Within LDA on rescaled PBEsol geometries, the W solute atom at the (111) surface of cubic Rh (Fm-3m) (unreconstructed stepped (332) surface with 12.3 Å wide terraces separated by close-packed, {111}-microfaceted B steps, one W every 8.0 Å along the step direction) (remark: the same calculation in r2SCAN+rVV10 missed its lab check) is found to have a binding energy to the step (from its best terrace site to its best step site, positive if it gathers at steps) of 0.54 eV, a change in the step energy per length (on moving the W from the terrace to the step) of -67 meV/Å, a log10 of the ratio of its best step site's occupancy to its best terrace site's (dilute Boltzmann estimate at 25 °C) of 9.1, a log10 of the ratio of its best step site's occupancy to its best terrace site's (dilute Boltzmann estimate at 200 °C) of 5.7 and a log10 of the ratio of its best step site's occupancy to its best terrace site's (dilute Boltzmann estimate at 400 °C) of 4.0. Within r²SCAN+rVV10 on rescaled PBEsol geometries, adsorbed atomic B on the (110) surface of Mo (Im-3m) (unreconstructed, with the step along [1-11], on the vicinal (5 4 -1) surface with terraces 11.5 Å wide, one B per 8.1 Å of step) (remark: this method missed its lab check) is found to have a binding energy to the step (from its best terrace site to its best step site, positive if it gathers at steps) of 0.46 eV, a change in the step energy per length (on moving the B from the terrace to the step) of -57 meV/Å, a log10 of the ratio of its best step site's occupancy to its best terrace site's (dilute Boltzmann estimate at 25 °C) of 7.8, a log10 of the ratio of its best step site's occupancy to its best terrace site's (dilute Boltzmann estimate at 200 °C) of 4.9 and a log10 of the ratio of its best step site's occupancy to its best terrace site's (dilute Boltzmann estimate at 400 °C) of 3.5.